Calculated properties

Formula; Space group; Method; Result
Li2BaNpF8; #5; r2SCAN+U; "shortest Li–F bond length 1.89 Å; shortest Np–F bond length 2.24 Å; shortest Ba–F bond length 2.59 Å"
TiPtSi; #216; DFT-r2SCAN; mean atomic volume 17 Å³/atom
MgMnVS4; #44; DFT-HSE06; theoretical band gap in one spin channel 2.42 eV
Y3NiSn5; P-62m; DFT-r2SCAN; product of resistivity and electron mean free path along the least favourable axis 25.1 ×10⁻¹⁶ Ω m²